{"compound": "dolomite calcium magnesium carbonate", "space_group": "R-3", "system": "calcium vacancy (V_Ca)", "method": "r²SCAN with HSE06 band edges", "transition level above valence band (-1/-2) [eV]": 2.76, "transition level below conduction band (-1/-2) [eV]": 4.45}
{"compound": "c-indium oxide", "system": "carbon substitutional on oxygen paired with a silicon substitutional on indium (C_O–Si_In)", "method": "HSE", "remark": "C_O–Si_In(+3) has rearranged away from the named sites", "binding energy (positive if they attract) (Fermi level at the conduction band's bottom) [eV]": 1.29, "binding energy (positive if they attract) (between neutral defects) [eV]": 1.29}
{"compound": "B2 YMg (111) surface", "system": "terminated by Y over Mg", "method": "r²SCAN", "work function [eV]": 2.73}
{"compound": "Cu2BeGeS4 (101) surface", "space_group": "I-42m", "system": "terminated by a half layer of Be over S, from the bulk band edges", "method": "HSE", "electron affinity [eV]": 4.67}
{"compound": "fluorite calcium fluoride", "system": "calcium self-interstitial (Ca_i), under the most favorable growth conditions for the defect", "method": "r²SCAN with HSE06 band edges", "formation energy with Fermi level in mid gap [eV]": -1.78}
{"compound": "In12Ga4Ir2O15", "space_group": "Pnn2", "system": "Ga vacancy, site 4c at 0.22 0.75 0.49, in the growth that favours it most", "method": "r²SCAN with HSE06 band edges", "remark": "further charges may be stable; By its imaginary polar vibration the perfect crystal would distort at 0 K, and these numbers are for the undistorted form", "formation energy with Fermi level at valence band top (charge -1) [eV]": 5.95, "formation energy with Fermi level at valence band top (charge -2) [eV]": 6.36, "formation energy with Fermi level at valence band top (charge -3) [eV]": 6.96}
{"compound": "powellite (calcium molybdate)", "system": "interstitial hydrogen (H_i)", "method": "DD-RSH-CAM", "zero phonon line (hole capture at charge 0) [eV]": 4.50, "relaxation energy (hole capture at charge 0) [eV]": 1.21, "mean phonon energy (hole capture at charge 0) [meV]": 86, "lower bound on the Huang Rhys factor (hole capture at charge 0)": 14.1, "classical barrier to nonradiative capture (hole capture at charge 0) [eV]": 2.22, "emission peak if radiative (hole capture at charge 0) [eV]": 3.28}
{"compound": "Sr2(CN2)Cl2", "space_group": "C2/m", "system": "chlorine self-interstitial (Cl_i)", "method": "r²SCAN with HSE06 band edges", "remark": "further charges may be stable", "transition level above valence band (0/-1) [eV]": 1.14, "transition level below conduction band (0/-1) [eV]": 4.32}
{"compound": "LiGe2N3 (100) surface", "space_group": "Cmc21", "system": "terminated by N over Ge, from the bulk band edges", "method": "HSE", "ionization potential [eV]": 7.58}
{"compound": "chalcopyrite copper aluminum disulfide", "space_group": "I-42d", "system": "nitrogen substitutional on sulfur (N_S), under the most favorable growth conditions for the defect", "method": "r²SCAN with HSE06 band edges", "formation energy with Fermi level at valence band top (charge 0) [eV]": 1.80, "formation energy with Fermi level at valence band top (charge -1) [eV]": 2.81}
{"compound": "rutile tantalum dioxide (001) surface", "space_group": "P42/mnm", "system": "terminated by a half layer of TaO2 over TaO2", "method": "r²SCAN", "outer atoms move out from slab middle (Ta) [Å]": -0.26, "outer atoms move out from slab middle (O) [Å]": 0.00}
{"compound": "Cu2CdSnSe2S2", "space_group": "Fmm2", "system": "S vacancy, in the growth that favours it most", "method": "r²SCAN with HSE06 band edges", "remark": "further charges may be stable", "formation energy with Fermi level at valence band top (charge 0) [eV]": 1.10}
{"compound": "Ca4GeN4 (001) surface", "space_group": "P21/c", "system": "terminated by Ca over N, from the bulk band edges", "method": "r²SCAN", "electron affinity [eV]": 0.43}
{"compound": "CaAl2SiO6", "space_group": "Cc", "system": "O vacancy, site 4a at 0.37 0.22 0.08", "method": "HSE", "remark": "further charges may be stable", "transition level above valence band (+2/+1) [eV]": 3.96, "transition level below conduction band (+2/+1) [eV]": 2.68, "transition level above valence band (+1/0) [eV]": 3.96, "transition level below conduction band (+1/0) [eV]": 2.68}
{"compound": "Fe2GeO5 (010) surface", "space_group": "P-1", "system": "terminated by Fe2O4 over FeGe2O4, from the bulk band edges", "method": "r²SCAN+U", "ionization potential [eV]": 6.44}
{"compound": "copper metavanadate", "space_group": "P-1", "system": "neutral oxygen vacancy (Vac_O), Wyckoff position 2i (0.08, 0.87, 0.75), O-rich limit", "method": "r²SCAN", "formation energy [eV]": 3.32}
{"compound": "ZnxMg1−xTiO3 (x = 0.625)", "space_group": "R-3", "system": "random solid solution", "method": "r²SCAN", "mixing energy [meV/atom]": -0.9, "interaction parameter [eV per shared site]": -0.018, "density [g/cm³]": 4.71, "volume above Vegard's law [%]": 0.0}
{"compound": "ScIr2Ga", "space_group": "P4/mmm", "system": "(001) surface, ending in half a plane of ScGa over 2 Ir", "method": "r²SCAN", "tensile surface stress averaged over directions [N/m]": 3.6}
{"compound": "InGa7O12 (100) surface", "space_group": "P-1", "system": "terminated by O over Ga, O and Ga, from the bulk band edges", "method": "HSE", "electron affinity [eV]": 5.25}
{"compound": "monoclinic zirconia", "space_group": "P21/c", "system": "niobium substitutional on zirconium paired with a zirconium vacancy (Nb_Zr–V_Zr)", "method": "HSE", "remark": "the host may rearrange around Nb_Zr–v_Zr(+1); the host may rearrange around Nb_Zr–v_Zr(0)", "transition level above valence band (+1/0) [eV]": 1.60, "transition level below conduction band (+1/0) [eV]": 3.61}
{"compound": "M'-lutetium tantalate", "space_group": "P2/c", "system": "oxygen vacancy (V_O), 4g site at (0.27, 0.43, -0.0), under growth conditions most favorable to the defect", "method": "r²SCAN with HSE06 band edges", "remark": "further charges may be stable", "formation energy with Fermi level at valence band top (charge +2) [eV]": -5.92, "formation energy with Fermi level at valence band top (charge +1) [eV]": -2.08, "formation energy with Fermi level at valence band top (charge 0) [eV]": 1.67, "formation energy with Fermi level at valence band top (charge -1) [eV]": 6.59, "formation energy with Fermi level at valence band top (charge -2) [eV]": 11.84}
{"compound": "BaLaAlTe4 (011) surface", "space_group": "P21/m", "system": "terminated by Te over Ba, Te and Te, from the bulk band edges", "method": "HSE", "ionization potential [eV]": 4.53}
{"compound": "h-boron nitride", "space_group": "P63/mmc", "system": "carbon substitutional on nitrogen paired with a magnesium substitutional on boron (C_N–Mg_B)", "method": "HSE", "transition level above valence band (+1/0) [eV]": 0.78, "transition level below conduction band (+1/0) [eV]": 4.78}
{"compound": "RbSm3F10 (110) surface", "space_group": "Fm-3m", "system": "terminated by F (out of 5 F) over 2 F, 2 Sm, 4 F (out of 5 F) and Rb2Sm2F6, from the bulk band edges", "method": "r²SCAN", "remark": "4f levels left out", "ionization potential [eV]": 7.86}